Simulation summary

Calculations on Cd on Mg's site in MgZnSe2 (P-4m2) (an ordered alloy) with DD-RSH-CAM yield a distance between Cd and its nearest neighbor Se in the +2 charge state of 2.49 Å, a distance of the Cd atom from the lattice site, charge +2 of 0.63 Å, a distance between Cd and its nearest neighbor Se in the 0 charge state of 2.60 Å and a distance of the Cd atom from the lattice site, charge 0 of 0.01 Å.